Simulation summary

a-InGaO (In:Ga = 1:5), Ga atom (bonded to 4 O at 1.79 to 1.92 Å), defect-free, quenched sample 5
functional: r²SCAN with semicore states
remark: such values missed their lab check; a learned potential made the glass
nuclear quadrupole coupling constant C_Q of ⁷¹Ga: 25.5 MHz

Al(111) surface, no adsorbates or surface termination groups, reaction OH* → O* + H* (ligand's decomposition on a metal; following H2O → OH* + H), 1.10 nm² cell
functional: r²SCAN+rVV10
ZPVE correction to the activation barrier: -0.18 eV
zero-point energy correction to the reaction energy: -0.14 eV

RuCp2 adsorbed on α-quartz SiO2(10-10) with 7.6 vicinal silanols per nm², coverage 0.76 per nm², intact
functional: r²SCAN+rVV10
E_def(surface): 0.19 eV
distortion energy of the adsorbate, E_dist,ads: 0.07 eV
interaction energy between the deformed adsorbate and the deformed surface: -0.88 eV
nonlocal correlation contribution to the adsorption energy (dispersion): -0.40 eV

a-InZnO (In:Zn = 1:5), O atom (bonded to 4 Zn at 1.95 to 2.09 Å), defect-free, quenched sample 4
functional: r²SCAN with semicore states
remark: such values missed their lab check; a learned potential made the glass
¹⁷O quadrupole coupling constant (C_Q): -3.47 MHz

substrate-free HfO2 film with a thickness of 6 cation layers, cut parallel to the (011) plane of the polar Pca21 crystal, polar axis c, with 1 × (F⁻ added on the positive face and O replaced by F on the negative face) per 37 Å² cell
functional: one-shot HSE06 on r²SCAN+rVV10 orbitals and geometries
remark: not checked against measurements; the bare film is only metastable
reaction energy ΔEr of the bare film with HF, releasing H2O, per pair of charges placed on the faces (negative if exothermic): -4.112 eV
ionisation energy change ΔIE from the bare film (bulk band-edge reference, two-face average): 1.03 eV

sphalerite (zinc sulfide), Cr_i
functional: r²SCAN with HSE06 band edges
remark: a lower state may be missing; less sure for a partly filled d or f shell; the host's gap may be too narrow
trap level Et − Ev (+2/+1): 0.92 eV
trap depth Ec − Et (+2/+1): 2.46 eV
trap level Et − Ev (+1/0): 3.23 eV
trap depth Ec − Et (+1/0): 0.14 eV

adsorbate-free (111) surface of CoSi2 with Si/Co/Si as its top three atomic layers, Co atom (bonded to 4 C and Co) of intact adsorbed Co2(CO)8, coverage 0.91 per nm²
functional: r²SCAN ΔSCF on r²SCAN+rVV10 geometries
remark: not checked against measurements; at best metastable, as a reacted form is lower; less sure for a transition metal in a compound
initial-state part of the Co 2p3/2 XPS chemical shift relative to cobalt with 5 C and one Co as bonded neighbors in Co2(CO)8 vapor (work function of the surface before adsorption added): 0.50 eV

the reaction HCN* → CH* + N* on Ir(111) precovered with 3.9 N per nm², 1.03 nm² cell
functional: harmonic transition-state theory on optB88-vdW//rev-vdW-DF2
remark: the same calculation in rev-vdW-DF2 missed its lab check on clean surfaces' barriers; the barrier may be too high, as the path starts above the reactants' lowest state; the layer rearranges into a higher form than its reference, and a lower one may exist; any barrier to entering the layer is left out
log10 of the reactive uptake coefficient at 300 °C, excluding site blocking by the layer: -8.0